MACE-MPA-0+D3(BJ) (machine-learned potential) predicts that Ge2ZrTiO8 (#3) (+0.75% biaxial strain in the (001) plane) has an energy difference ΔE with respect to the unstrained lattice of 1.063 meV/atom and a half-trace of the in-plane stress tensor (compression negative) of 1.923 GPa. GFN1-xTB (tight binding) gives Ti5C2N3 (#139) (-1.5% uniaxial strain along [001]) an energy difference ΔE with respect to the unstrained lattice of 2.129 meV/atom and an axial stress under uniaxial loading (tensile positive) of -5.112 GPa. PET-OMAD-S (machine-learned potential) gives TaNbMo4P6 (Cm) (-4.5% biaxial strain in the (100) plane, other dimensions held) an energy difference ΔE with respect to the unstrained lattice of 107.8 meV/atom and a half-trace of the in-plane stress tensor (compression negative) of -29.43 GPa. PBEsol gives Zr2BiNaO6 (#146) (+2% biaxial strain in the (10-10) plane, other dimensions held) an energy difference ΔE with respect to the unstrained lattice of 8.059 meV/atom and a half-trace of the in-plane stress tensor (compression negative) of 4.512 GPa. PET-MAD-S 1.6 (machine-learned potential) predicts that Zr2N2S (P63/mmc) (+3% uniaxial strain along [1-100]) has an energy difference ΔE with respect to the unstrained lattice of 6.033 meV/atom and an axial stress under uniaxial loading (tensile positive) of 4.577 GPa. GFN1-xTB (tight binding) predicts that trigonal dititanium carbide (#166) (-0.5% biaxial strain in the (10-10) plane) has an energy difference ΔE with respect to the unstrained lattice of 0.561 meV/atom and a half-trace of the in-plane stress tensor (compression negative) of -1.782 GPa. LDA predicts that CdAl2HfO6 (P-3m1) (+1.5% biaxial strain in the (0001) plane) has an energy difference ΔE with respect to the unstrained lattice of 3.576 meV/atom and a half-trace of the in-plane stress tensor (compression negative) of 3.628 GPa. PBE gives a 2D form of ordered W0.5Mo0.5O3 (-0.75% biaxial strain in its plane) an energy difference ΔE with respect to the unstrained lattice of 1.919 meV/atom and an average in-plane stress (tensile positive) of -2.128 N/m. rev-vdW-DF2 predicts that Bi2SbGaTe6 (Cm) (+1.5% biaxial strain in the (100) plane, other dimensions held) has an energy difference ΔE with respect to the unstrained lattice of 3.390 meV/atom and a half-trace of the in-plane stress tensor (compression negative) of 1.129 GPa. PET-MAD-S 1.6 (machine-learned potential) gives Al3PAs2 (#156) (+1.5% biaxial strain in the (11-20) plane, other dimensions held) an energy difference ΔE with respect to the unstrained lattice of 5.357 meV/atom and a half-trace of the in-plane stress tensor (compression negative) of 2.495 GPa. PET-OMat-S (machine-learned potential) predicts that Hf2Ti3C2N3 (#139) (+0.8% biaxial strain in the (001) plane) has an energy difference ΔE with respect to the unstrained lattice of 2.373 meV/atom and a half-trace of the in-plane stress tensor (compression negative) of 4.283 GPa. AM05 predicts that ordered Mg0.75Cd0.25O (#221) (-1.5% biaxial strain in the (111) plane, other dimensions held) has an energy difference ΔE with respect to the unstrained lattice of 6.089 meV/atom and a half-trace of the in-plane stress tensor (compression negative) of -5.920 GPa. PET-OMat-S (machine-learned potential) gives ZrAl2O5 (#63) (+3% biaxial strain in the (001) plane, other dimensions held) an energy difference ΔE with respect to the unstrained lattice of 24.36 meV/atom and a half-trace of the in-plane stress tensor (compression negative) of 10.59 GPa. PET-OMAD-S+D3(BJ) (machine-learned potential) gives ordered Cd0.125Zn0.875S (#156) (+1.8% shear strain between [0001] and [1-100]) an energy difference ΔE with respect to the unstrained lattice of 0.495 meV/atom and a shear stress component of 0.458 GPa. revPBE+D3(BJ) gives Al3GaAs4 (P-43m) (-1.5% biaxial strain in the (111) plane) an energy difference ΔE with respect to the unstrained lattice of 4.271 meV/atom and a half-trace of the in-plane stress tensor (compression negative) of -2.639 GPa. PET-OMAD-S (machine-learned potential) gives ordered Sc0.8In0.2N (#166) (+1% uniaxial strain along [11-20], other dimensions held) an energy difference ΔE with respect to the unstrained lattice of 1.406 meV/atom and an axial stress under uniaxial loading (tensile positive) of 3.907 GPa.